Computed values

rev-vdW-DF2 run on CH3OH* dissociation to CH2OH* and H* on the PhEt-covered Ru(0001) surface (1.3 PhEt/nm²), 1.59 nm² cell, PhEt: ethylbenzene (remark: this method missed its lab check on clean surfaces' barriers; any barrier to entering the layer is left out) finished: transition-state energy relative to the gas-phase reactant = 0.14 eV
r²SCAN+rVV10//rev-vdW-DF2 run on the reaction MoOCl4* → MoCl4* + O* on Mo(110) precovered with 7.1 CH3 per nm², 1.12 nm² cell (remark: the same calculation in rev-vdW-DF2 missed its lab check on clean surfaces' barriers; the barrier may be too high, as the path starts above the reactants' lowest state; the layer rearranges into a higher form than its reference, and a lower one may exist) finished: transition-state energy relative to the gas-phase reactant = -2.84 eV, coverage-induced shift of the transition-state energy from its clean-surface value, both relative to the gas phase = 3.78 eV